Calculated properties

PET-MAD-S 1.6 (machine-learned potential) run on Na4BN2Cl (P4/mmm), at the lattice parameters of Cu4BN2Cl (remark: without LO-TO splitting) finished: top zone-centre optical mode = 1728 cm⁻¹
GGA-PBE run on ordered In0.5Al0.5P (P-4m2), uniaxial strain ε = -1% along [110] (remark: without LO-TO splitting) finished: top zone-centre optical mode = 403 cm⁻¹